First-principles data

Q: What does B3LYP-D4/C-PCM give for the intermediate in the aqueous cleavage of the Si-O bond of Si((CH2)3NH2)(OH)2-OSiH3 (a cluster model of a low-k film or a silane's monolayer) by HF2⁻ (3 further explicit waters, etchant at 1 mol/L, associative path; at this point: adduct)?
A: The length of the Si–O bond to the leaving group is 1.809 Å, the silicon–fluorine distance in the new bond is 1.767 Å and the angle between the newly formed bond and the leaving-group bond is 175 deg.